cobalt germanide Co<sub>5</sub>Ge<sub>3</sub> in Cmmm, #65
functional: PET-OMat-S (machine-learned potential)
lowest optical phonon at the zone centre (negative if imaginary): 23.12 cm⁻¹